Simulation summary

| compound | case | functional | remark | log10(R_Mo(110)/R_Ta₂O₅) for uptake at 150 °C | log10(R_Mo(110)/R_Ta₂O₅) for uptake at 250 °C | log10(R_Mo(110)/R_Ta₂O₅) for uptake at 350 °C |
|---|---|---|---|---|---|---|
| bare Mo(110) versus amorphous Ta2O5 with 4.7 OH per nm² | initial uptake of tetrakis(dimethylamido)molybdenum with no inhibitor, precursor at 10 Pa | transition-state theory on optB88-vdW//r2SCAN+rVV10 (no better than guessing on published processes) | r2SCAN+rVV10 missed its lab check on sticking probabilities; first steps on ideal surfaces, not a film's selectivity; one patch of a glass that a learned potential made; the slab has a lower form; this approach missed its lab check on selectivity; uptake on Mo(110) may be too high | 0.0 | 0.1 | 0.5 |